First-principles data

r2SCAN+rVV10 run on W(110) with a (2×1) array of threefold-coordinated O adatoms at a coverage of 0.5 ML, HfCl4 adsorbed, cell footprint 1.13 nm² finished: shortest Hf–O distance between the molecule and the surface (Hf in the molecule, O in the surface) = 2.07 Å, shortest Cl–W distance between the molecule and the surface (Cl in the molecule, W in the surface) = 2.53 Å, largest relative Hf–Cl bond length change (elongation) in the adsorbed molecule = 20 %, Q_Bader(adsorbate) = -0.02 e
r2SCAN+rVV10 run on amorphous WO3 with 4.1 OH per nm² (a model of tungsten's native oxide), HfI4 adsorbed, 1.46 nm² cell (remark: one patch of a glass that a learned potential made) finished: shortest Hf–O distance between the molecule and the surface (Hf in the molecule, O in the surface) = 2.08 Å, largest relative Hf–I bond length change (elongation) in the adsorbed molecule = 6 %, Q_Bader(adsorbate) = 0.10 e
r2SCAN+rVV10 run on a-InGaZnO4 with an OH site density of 6.9 sites/nm², HfCl4 adsorbed, cell footprint 1.16 nm² (remark: includes a rearrangement of the surface; one patch of a glass that a learned potential made; the adsorbed molecule has a nearly broken bond; the slab has a lower form) finished: shortest Hf–O distance between the molecule and the surface (Hf in the molecule, O in the surface) = 1.91 Å, shortest Cl–Ga distance between the molecule and the surface (Cl in the molecule, Ga in the surface) = 2.29 Å, shortest Cl–Zn distance between the molecule and the surface (Cl in the molecule, Zn in the surface) = 2.53 Å, largest relative Hf–Cl bond length change (elongation) in the adsorbed molecule = 23 %, Q_Bader(adsorbate) = -0.15 e
r2SCAN+rVV10 run on hydroxylated monoclinic ZrO2(-111), with 4.5 bridging OH per nm², tetrakis(tert-butoxo)hafnium adsorbed, 1.33 nm² cell (remark: includes a rearrangement of the surface) finished: shortest Hf–O distance between the molecule and the surface (Hf in the molecule, O in the surface) = 2.15 Å, shortest O–Zr distance between the molecule and the surface (O in the molecule, Zr in the surface) = 2.20 Å, shortest O–H distance between the molecule and the surface (O in the molecule, H in the surface) = 1.87 Å, largest relative Hf–O bond length change (elongation) in the adsorbed molecule = 19 %, Q_Bader(adsorbate) = -0.03 e